| formula | symmetry | case | functional | remark | result |
|---|---|---|---|---|---|
| CdZnSnO4 | #51 | - | optB88-vdW | doubtful | directional harmonic mean hole mass ⟨1/mh*⟩⁻¹ 3.123 m_e |
| ZnWN2 | #194 | - | LDA | - | calculated lowest direct band-gap energy E_dir 1.577 eV |
| BaCu2Se2 | #62 | +1.2% biaxial strain in the (001) plane | r²SCAN | - | longest center-to-vertex distance in the Cu coordination polyhedron 2.777 Å; strain component in the direction normal to (001) -0.806 % |
| Sr2CuNiO3Se | #129 | - | r²SCAN+rVV10 | - | DOS near EF (about ±0.4 eV) 0.347 states/eV per atom; spin polarization around the Fermi energy 26.05 %; largest atomic spin magnetic moment 1.064 μB |